Computed values

VCo₅Ga₆ (Immm) (biaxially strained by +3% in the (010) plane) was studied in PBEsol, where its atomic volume equals 12 Å3/atom. SbFeO₃ (R3c) was studied in PBEsol (remark: not the ground state), where its atomic volume equals 13 Å3/atom. Na₂FeBr₄ (Cmmm) (uud spin arrangement) was studied in LDA, where its magnetic moment per atom equals 0.2 μB per atom. Within PET-OMAD-S (machine-learned potential), Pd4Ge (P4/nbm) is found to have a lowest optical-branch frequency at the BZ center (negative for an imaginary mode) of 64.95 1/cm. YCuSnS₃ (P2₁/m) (biaxially strained by -1.5% in the (001) plane) was studied in DD-RSH-CAM+SOC, where its calculated band gap equals 2.2 eV. Within HSE06, RbTlF₂ (Amm2) is found to have a calculated direct band gap of 4.367 eV. La₂HfSn₂ (Immm) was studied in HSE06, where its heat of formation equals -0.6 eV/atom. Within PET-OMAD-S (machine-learned potential), Cu₂SnSiP₄ (I4̄) is found to have a shear modulus (VRH average) of 21.76 GPa, a Hill Young's modulus E_H of 60.35 GPa, a stiffness matrix element C11 of 103.1 GPa, a stiffness matrix element C12 of 82.67 GPa, a stiffness matrix element C13 of 78.99 GPa and a stiffness matrix element C33 of 113.8 GPa. Ge5S2SeTe2 (C2/m) was studied in PET-OMat-S (machine-learned potential), where its heat of formation equals -0.1 eV/atom. Within HSE06, TaNb₂MoCo₈ (P3m1) (external pressure of 10 GPa) is found to have a N(E) within ~0.4 eV of E_F of 0.508 states/eV per atom and a spin polarization near E_F of -6.17 %. TiCo₆Pt₅ (Cmmm) was studied in r2SCAN+rVV10 (remark: doubtful), where its N(E) within ~0.4 eV of E_F equals 0.829 states/eV per atom, its spin polarization near E_F equals -54.79 % and its largest atomic spin magnetic moment equals 1.962 μB. Within HSE06, Cs₃MoO₃H₃ (R3) (-1% uniaxial strain parallel to [11̄00]) is found to have a lattice constant c of 16.29 Å, a ρ of 4.385 g cm⁻³, an avg. NN distance r_NN of 2.163 Å, a distance from cesium to the closest atom in its first coordination shell of 2.900 Å, a longest center-to-vertex distance in the Cs coordination polyhedron of 3.230 Å and an average strain perpendicular to the loading direction of 0.335 %.